At the r²SCAN level, ordered inverse spinel Mg2SnO4 [P4122] (element: O) shows an energy of a vacancy of O in a face of 3.25 eV.

According to r2SCAN+U, Ga1 Mo1 O7 V1 [P-1] has an energy of a vacancy of O in a face of 3.83 eV.

According to r2SCAN+U, Fe5 O12 Y3 [Ia-3d] has an energy of a vacancy of O in a face of 1.73 eV.

At the r2SCAN+U level, melilite-type K2CoV2O7 shows an energy of a vacancy of O in a face of 5.06 eV.